Computed values

Compound & System & Method & Remark & Result \\
\hline
SiO2 (amorphous, dried, strained and exposed Si, free OH: 1.4/nm²) & C atom (in C3H7Cl2Si; bonded to 2 H, C and Si) of reacted Si(nPr)Cl3 (split into C3H7Cl2Si (on O) and Cl (on Si)), coverage 0.69 per nm² & HSE06 ΔSCF on r²SCAN+rVV10 geometries & its lab check passed, but had no case like this; one small patch, and a learned potential made the glass; the surface is metastable, as it has a lower form; other products may be lower & core-level C 1s binding energy (from the vacuum level of the adsorbate-free surface, calibrated to one measured line) 290.17 eV \\
(2×1)-reconstructed Si(100) surface with each dimer atom capped by one H & C atom (in C2H6Ga; bonded to 3 H and Ga; one of 2 alike) of the adsorbed product of the step Si-H* + GaMe3 → Si-GaMe2* + CH4, coverage 0.85 per nm² & PBEsol ΔSCF on r²SCAN+rVV10 geometries & its lab check passed, but had no case like this; the product may have lower forms & core-level C 1s binding energy (from the vacuum level of the adsorbate-free surface, calibrated to one measured line) 288.63 eV \\
aminated monoclinic HfO2(001) (bridging NH2: 3.8 nm⁻², bridging OH: 3.8 nm⁻²) & C atom (bonded to 2 C and N) of intact adsorbed aniline, coverage 0.95 per nm² & r²SCAN ΔSCF on r²SCAN+rVV10 geometries & its lab check passed, but had no case like this; the surface is metastable, as it has a lower form & core-level C 1s binding energy (from the vacuum level of the adsorbate-free surface, calibrated to one measured line) 290.64 eV \\
bare Ru(0001) & C atom (bonded to 2 H, N and C; one of 3 alike) of intact adsorbed NEt3, coverage 0.99 per nm² & PBEsol ΔSCF on r²SCAN+rVV10 geometries & its lab check passed, but had no case like this & core-level C 1s binding energy (from the Fermi level, calibrated to one measured line) 285.66 eV \\
Mo(110)-(2×1)-O (θ = 1/2, 3-fold hollow sites) & C atom (in C8H10O2Ru; bonded to O and Ru, and to 3 Mo of the surface) of reacted tricarbonyl(2,3-dimethylbutadiene)ruthenium (split into C8H10O2Ru (on Mo and O) and CO (on Mo)), coverage 0.89 per nm² & PBEsol ΔSCF on r²SCAN+rVV10 geometries & its lab check passed, but had no case like this; other products may be lower & core-level C 1s binding energy (from the Fermi level, calibrated to one measured line) 285.20 eV \\